Calculated properties

DFT-HSE06 predicts that La2Zr2O7 [Fd-3m] (-1.2% biaxial strain in the (111) plane) has a length of lattice vector a of 10.73 angstrom, a calculated density of 6.157 g cm⁻³, a mean nearest-neighbour distance of 2.150 angstrom, a shortest La–neighbor distance in the first coordination shell of 2.318 angstrom, a maximum distance from La to its first-shell neighbors of 2.648 angstrom and an out-of-plane strain ε_⊥ for the (111) orientation of 0.881 %. Experiment gives unstrained La2Zr2O7 (pyrochlore, Fd-3m) a = 10.774 Å (powder XRD) and a density of 6.0941 g/cm³ (ceramic, theoretical density from XRD cell, X-ray lattice parameter).

DFT-r2SCAN gives ZrTiSiGe [Pmmm] a length of lattice vector a of 3.820 angstrom, a cell length b of 3.824 angstrom, a c of 4.680 angstrom, a calculated density of 5.823 g cm⁻³ and a mean nearest-neighbour distance of 2.703 angstrom.